1. c-indium(III) oxide, zinc–vacancy defect pair (ZnIn–VO), charge +1, on the In site with 6 O at 2.13 to 2.23 Å, atom: In with 5 O at 2.09 to 2.15 Å, 2.4 Å from the defect: PBEsol ΔSCF on r²SCAN geometries (remark: such values missed their lab check, which had only other elements) In 3d binding energy shift with respect to the corresponding site in the pristine bulk 0.78 eV, In 3d core-level binding energy shift relative to the average over In sites in the perfect crystal 0.75 eV
2. non-crystalline InGaZnO₄ formed by cooling at 3 kelvin per picosecond, O atom (bonded to 1 In, 1 Ga and 1 Zn; to 2 In and 1 Zn without the defect; 1.87 Å from the defect) at interstitial H (charge -1; as a hydroxyl; nearest metals Zn at 2.3 Å, Zn at 2.6 Å, Zn at 2.6 Å, In at 2.7 Å and Zn at 2.9 Å): HSE06 on r²SCAN geometries (remark: such values missed their lab check; a learned potential made the glass; metals trap two of the electrons, and in HSE06 such forms are almost never as stable as charge +1; includes a lasting rearrangement of the glass) ¹⁷O quadrupolar coupling constant C_Q 2.80 MHz
3. tetragonal HfCo₂Si₂ (space group I4/mmm): r²SCAN + Boltzmann transport (remark: this method missed its lab check) phonon-limited electrical resistivity along a at 673 K 45.1 micro-ohm cm, electron-phonon resistivity at 673 K along [001] 18.4 micro-ohm cm, average electrical resistivity over crystal directions at 673 K, phonon scattering only 30.4 micro-ohm cm
4. baddeleyite-type hafnia, interstitial boron atom (Bᵢ), total magnetization (μB): 1 for q = -2, 0 for q = -3, metastable minimum for q = -2: r²SCAN (remark: one charge is never the lowest (negative U)) ΔQ (-2/-3) 2.65 amu^½ Å, largest shift in atomic position between the relaxed -2 and -3 charge states 0.21 Å
5. m-zirconium dioxide, rhenium-for-zirconium substitution (ReZr), total magnetization (μB): 2 for q = -1, 1 for q = -2, metastable minimum for q = -1: HSE06 (remark: one charge is never the lowest (negative U); the spin is unsure; such energies were too low in their lab check) Franck-Condon photoionization energy for electron release from charge -2 1.48 eV
6. α-cristobalite SiO2(101) with 4.9 F per nm², etch step (*O)2SiF2 + H2O(g) → (*O)SiF2(OH) + *OH (H2O breaking the Si-O back bond; once the site has reacted with 1 HF), 1.63 nm² cell: rev-vdW-DF2//r²SCAN+rVV10 (remark: not checked against measurements) E_ads of the reactant (negative if bound) -0.26 eV, energy of reaction (infinitely separated reactants to product) -0.02 eV, reaction energy at the most favourable site found (product relative to separated reactants) -0.28 eV
7. gas-phase dissociative electron attachment e⁻ + CF3COMe → CF3CO⁻ + CH3, parent molecule: 1,1,1-trifluoroacetone: r²SCAN-D4//ωB97X-D3(BJ) (remark: not checked against measurements) 0 K thermochemical threshold energy 2.19 eV
8. β-silicon nitride, carbon–germanium defect pair (CN–GeSi), charge state -1, at the N site coordinated by 3 Si at 1.73–1.74 Å: r²SCAN (remark: such values missed their lab check; the frozen core may make Si's shifts 10 to 20% too large) Si 2p E_B(defective) − E_B(pristine) in the initial-state picture for an atom 2.2 Å from the defect centre -1.40 eV, Si 2p E_B(defective) − E_B(pristine) in the initial-state picture for an atom 2.3 Å from the defect centre -1.38 eV, Si 2p E_B(defective) − E_B(pristine) in the initial-state picture for an atom 3.2 Å from the defect centre -0.53 eV, Si 2p E_B(defective) − E_B(pristine) in the initial-state picture for an atom 3.3 Å from the defect centre -0.40 eV, Si 2p E_B(defective) − E_B(pristine) in the initial-state picture for an atom 3.8 Å from the defect centre -0.54 eV
9. (100)-(2×1) Si₀.₅Ge₀.₅ with a single H on each dimer atom, after trading 4.9 H per nm² for F, lateral cell area of 1.23 nm²: rev-vdW-DF2//r²SCAN+rVV10 (remark: a rebuilt layer, which a real surface needn't reach; one random arrangement of the alloy; r2SCAN+rVV10 missed its lab check on level shifts) vacuum level offset between the modified and unmodified surfaces (modified minus unmodified), referenced to the bulk-like region of the slab 0.81 eV
10. gaseous NHBr, name: bromohydridonitrogen: r²SCAN-D4//ωB97X-D3(BJ) (remark: not checked against measurements; a ground state's spin is unsure) AIE 10.09 eV
11. wurtzite Al0.75Sc0.25N with La on 8.33% of the cation sites, (0001) film at +3% biaxial strain, one quasi-random Al32Sc12La4N48 cell: r²SCAN+rVV10 (remark: this method missed its lab check) squared thickness-mode coupling factor k_t² 26.6 %
12. tetragonal Zr₂Si (dizirconium silicide) (space group I4/mcm), monocrystalline with (101) top facet, current flow in the plane of that facet and normal to [111̄], zero surface specularity: r²SCAN + a Boltzmann size-effect model (remark: not checked against measurements; its bulk resistivity comes from a calculation that missed its lab check) ρ_film (5 nm, 295 K) 59.1 micro-ohm cm, ρ_film (10 nm, 295 K) 44.0 micro-ohm cm, ρ_film (20 nm, 295 K) 36.0 micro-ohm cm